DFT results

crystal	space group	system	functional	remark	result
sodium lithium niobium oxide (NaLiNb2O6)	R3	+2.4% biaxial strain parallel to (0001)	PET-MAD-S 1.6 (machine-learned potential)	-	energy relative to the unstrained cell 7.958 meV/atom; mean in-plane stress, positive in tension 4.427 GPa
manganese iron gallium silicide (Mn3Fe3GaSi)	R3m	+0.5% uniaxial strain parallel to [0001]	MACE-MPA-0 (machine-learned potential)	-	volume 12 Å³ per atom
barium titanium tin oxide (Ba2TiSnO6)	Amm2	+2.4% uniaxial strain parallel to [100]	HSE06 hybrid DFT	-	calculated smallest direct gap 3.958 eV
cubic perovskite SrNbO3	Pm-3m	-	DFT (PBEsol)	-	shear modulus (Hill average) 89.22 GPa; Young's modulus (Hill average) 231.4 GPa; elastic constant C11 385.3 GPa; elastic constant C12 91.73 GPa; elastic constant C44 63.18 GPa; Poisson's ratio (Hill average) 0.297
Sn4S7Se	P3m1	+3% uniaxial strain parallel to [0001]	PBEsol+D3(BJ)	-	calculated smallest direct gap 1.061 eV
ZrO2	P42/nmc	-	r2SCAN meta-GGA	doubtful: it includes the strain energy of another functional's geometry	energy relative to the fluorite structure -28.40 meV/atom
V2Ta2CN3	P-6m2	-	r2SCAN meta-GGA	doubtful	density of states within about 0.2 eV of the Fermi level 0.506 states/eV per atom
Ge3Zr2HfO9	P-3m1	-	DFT (PBE)	-	formation energy -2.2 eV per atom
manganese molybdenum germanide (MnMoGe2)	P21	+1% biaxial strain parallel to (001)	DFT-LDA	-	magnetic moment 0.6 μB per atom
KSrIn3P4	P-43m	-	GW (G₀W₀@PBE)	-	calculated band gap 0.7 eV
rubidium bromide (RbBr)	Fm-3m	same cell size and shape as KBr	r2SCAN meta-GGA	-	electron effective mass 0.36 electron masses
indium gallium sulfide (InGaS2)	P63mc	-	PBE+D3(BJ)	-	formation energy -0.6 eV per atom
Tl2SbBi	P4/mmm	+2% uniaxial strain parallel to [001]	DFT-LDA	-	volume 29 Å³ per atom
platinum nickel silicide (PtNiSi2)	Pmn21	at a pressure of 6 GPa	DFT (PBEsol)	-	lattice constant a 3.463 Å; lattice constant b 5.288 Å; lattice constant c 5.688 Å; density 9.883 g/cm³; mean distance to the nearest neighbour 2.323 Å; shortest distance from Si to its first shell of neighbours 2.322 Å
palladium nickel silicide (Pd2NiSi6)	I4/mmm	-	DFT (PBEsol)	-	formation energy -0.3 eV per atom
strontium carbide (SrC2)	I4/mmm	same cell size and shape as CaC2	mBJ	-	calculated band gap 2.5 eV